beta-NaS was studied in optB88-vdW, where its hole mass (harmonic mean over directions) equals 0.949 m_e. Within rev-vdW-DF2, CdPbO2 in P4mm, No. 99 (remark: doubtful) is found to have a mean electron effective mass of 0.70 electron masses. RbCdCl3 in P6_3mc, No. 186 was studied in PBEsol, where its calculated band gap equals 3.5 eV. Within PBEsol, Pb3HfTi2O9 in Pmm2, No. 25 is found to have a density of 8.755 g/cm³, a mean distance to the nearest neighbour of 2.023 Å, a lattice constant a of 3.974 Å, a lattice constant b of 11.79 Å, a lattice constant c of 4.211 Å and a mean distance from the Hf site to its 6 nearest neighbours of 2.071 Å. Within PBE, Au2InSnSb2 in R3m, No. 160 (uniaxially strained by +0.75% along [0001]) is found to have a mean transverse strain of -0.342 %. WNbS4 in P-6m2, No. 187 was studied in LDA, where its density of states within about 0.2 eV of the Fermi level equals 0.415 states/eV per atom. Within PBEsol, TlAlAs2 in P4/mmm, No. 123 (under 3 GPa) is found to have a lattice constant a of 3.463 Å, a lattice constant c of 6.735 Å, a density of 7.836 g/cm³, a mean distance to the nearest neighbour of 2.759 Å, a shortest distance from Al to its first shell of neighbours of 2.756 Å and a longest distance from Al to its first shell of neighbours of 2.756 Å. ScCu2InS4 in I-4, No. 82 (biaxial ε∥ = -0.75%, (100) plane) was studied in MACE-MPA-0 (machine-learned potential), where its energy relative to the unstrained cell equals 0.335 meV/atom and its mean in-plane stress, positive in tension equals -0.333 GPa. Within MACE-MPA-0 (machine-learned potential), zinc-blende HgSe (biaxial ε∥ = -1.2%, (111) plane) is found to have a lowest optical phonon at the zone centre (negative if imaginary) of 106.6 cm⁻¹. Sc2Ru3Cu3C2 in Pmmm, No. 47 was studied in revPBE (remark: doubtful: it includes the strain energy of another functional's geometry), where its formation energy equals -0.1 eV per atom. InGa5P6 in R3, No. 146 was studied in GFN1-xTB (tight binding) (remark: without LO-TO splitting), where its highest zone-center phonon frequency equals 347 cm⁻¹. Within rVV10, SnSe in Cmcm, No. 63 (uniaxially strained by -1% along [100]) is found to have a mean electron effective mass of 0.23 electron masses. RuMn in Pm-3m, No. 221 was studied in LDA, where its density of states within about 0.2 eV of the Fermi level equals 0.729 states/eV per atom, its mean Fermi velocity equals 4.540 10⁵ m/s, its spin polarisation near the Fermi level equals 65.36 % and its largest spin moment on one atom equals 2.853 μB. A freestanding sheet of VSSe was studied in RPBE (remark: doubtful), where its work function equals 4.9 eV. BaPbTi2O6 in Pmm2 (-3% biaxial strain in the (001) plane) was studied in PBE, where its hole mass (harmonic mean over directions) equals 0.841 m_e. AlIn2GaN4 in Cm, No. 8 was studied in PBE0@PBE, where its calculated smallest direct gap equals 2.327 eV. Within PBE+D3(BJ), wurtzite MgSe in P63mc is found to have a volume of 26 Å³ per atom. Within SevenNet-l3i5 (machine-learned potential), KGe3P3 in Pmc2_1, No. 26 is found to have a lowest optical phonon at the zone centre (negative if imaginary) of 35.35 cm⁻¹. Within MACE-MPA-0 (machine-learned potential), ordered W0.5Mo0.5 in Cmmm, No. 65 (uniaxially strained by +0.5% along [001]) is found to have a lowest optical phonon at the zone centre (negative if imaginary) of 153.1 cm⁻¹. Hf2SnGeO8 in Immm, No. 71 (under 5 GPa) was studied in HSE06@PBE, where its calculated smallest direct gap equals 3.964 eV. TaNb2VO10 in Pm, No. 6 was studied in PBEsol, where its calculated smallest direct gap equals 1.811 eV. Within PBEsol, CsKMnH6 in F-43m, No. 216 is found to have a formation energy of -0.1 eV per atom. HfZr2O6 in Immm (at 4.5 GPa) was studied in PBEsol, where its lattice constant a equals 3.552 Å, its lattice constant b equals 5.024 Å, its lattice constant c equals 10.66 Å, its density equals 7.980 g/cm³, its mean distance to the nearest neighbour equals 2.168 Å and its shortest distance from Zr to its first shell of neighbours equals 2.179 Å. Pb2SrP2O8 in R-3m was studied in revTPSS (remark: doubtful: it includes the strain energy of another functional's geometry), where its formation energy equals -2.2 eV per atom. Ga6BSi2 in P-62m, No. 189 was studied in r²SCAN, where its volume equals 16 Å³ per atom. LiGeSi in R3m, No. 160 was studied in TPSS, where its density of states within about 0.2 eV of the Fermi level equals 0.285 states/eV per atom and its mean Fermi velocity equals 7.634 10⁵ m/s. Within PBE, L12 PtNi3 in Pm-3m (at 2 GPa) is found to have a density of states within about 0.2 eV of the Fermi level of 1.625 states/eV per atom, a mean Fermi velocity of 2.522 10⁵ m/s, a spin polarisation near the Fermi level of -66.34 %, a largest spin moment on one atom of 0.712 μB, a Drude plasma energy (mean over directions) of 6.441 eV and a resistivity times mean free path, ρλ (mean over directions) of 4.912 10⁻¹⁶ Ω m². Within PBE, In4AlP3As2 in R3m, No. 160 (biaxial ε∥ = -2.4%, (0001) plane) is found to have a lattice constant a of 4.112 Å, a lattice constant c of 52.28 Å, a density of 4.743 g/cm³, a mean distance to the nearest neighbour of 2.514 Å, a shortest distance from P to its first shell of neighbours of 2.373 Å and a longest distance from P to its first shell of neighbours of 2.569 Å. Within MACE-MPA-0 (machine-learned potential), ordered AuAl1.25Ga0.75 in P-42m, No. 111 (P-42m ordered phase, 58% dissimilar pairs) is found to have a formation energy of -0.4 eV per atom. Within EAM (force field), FePt2Ni in P4/mmm, No. 123 (uniaxially strained by +2.4% along [001]) is found to have an energy relative to the unstrained cell of 1.308 meV/atom and a uniaxial stress, positive in tension of 1.482 GPa. fcc Rh was studied in AM05, where its elastic constant C44 equals 218.7 GPa. Experimentally, Rh (Fm-3m) has a C44 of 184 GPa (fcc, 300 K). PbCd3S4 in R3m, No. 160 was studied in PBE, where its formation energy equals -0.5 eV per atom.